DFT results

tetragonal ordered Cs0.25K0.25Rb0.5MgSb in #107 by r²SCAN+D3(BJ) -> computed band gap 1.5 eV